A neutral Sc vacancy defect (v<sub>Sc</sub>) in a sheet of ScBiTe<sub>3</sub> (35-atom cell) was studied in r²SCAN+D3(BJ)-ATM (remark: doubtful), where its ionization energy equals 5.98 eV.
Within PBEsol, Ge3Si (Pmc21) is found to have a volume of 22.1 Å³/atom.
Within PBEsol, the (001) surface of NpS (Fm-3m) (10.8 Å film) is found to have a work function of 2.94 eV.
UNi<sub>2</sub>As<sub>2</sub> (100) (P4/nmm, No. 129) (8.3 Å film) was studied in PBEsol, where its surface energy equals 1.16 J/m2.
Within PBEsol+DMFT, Ge at the P position (Ge<sub>P</sub>) in Zn<sub>2</sub>MnPN<sub>4</sub> (Fmm2, No. 42) (1 in 4) is found to have a largest lasting moment of a d shell in the paramagnet of 3.981 μB and a largest instantaneous moment of a d shell of 4.083 μB.
Pt<sub>2</sub>Ni<sub>5</sub> (100) (C2/m, No. 12) (7.9 Å film) was studied in PBEsol, where its calculated band gap equals 0.00 eV.
BaMn<sub>2</sub>Ge<sub>2</sub> (100) (I4/mmm, No. 139) (4.0 Å film) was studied in SOGGA, where its density of states within about 0.2 eV of the Fermi level equals 0.582 states/eV per atom, its spin polarisation near the Fermi level equals -5.73 % and its largest spin moment on one atom equals 3.145 μB.
Within PBEsol+DMFT, ZrNbSb (100) (Pnma, No. 62) (3.7 Å film) is found to have a calculated band gap of 0.00 eV.
Te at the Se position (Te<sub>Se</sub>) in LiInSe<sub>2</sub> (I4<sub>1</sub>/amd, No. 141) (1 in 16) was studied in WC (remark: doubtful: it includes the strain energy of another functional's geometry), where its substitution energy equals 0.75 eV.
Cd at the Ag position (Cd<sub>Ag</sub>) (next to 12 Ag) in NiAg<sub>7</sub> (Fm-3m, No. 225) (1 in 28) was studied in vdW-DF3-opt2, where its density of states within about 0.4 eV of the Fermi level equals 0.376 states/eV per atom.
Within PBEsol, Cu substituting for Zn (site 2 of 2) in Zn3Ta2O8 (C2/c) (1 in 6) is found to have a net spin moment of the cell of 1 μB and a largest spin moment on one atom of 0.596 μB.
The (110) surface of Hf2MnRh (P4/mmm) (6.7 Å film) was studied in HSE06 (remark: doubtful: it includes the strain energy of another functional's geometry), where its surface energy equals 1.81 J/m2.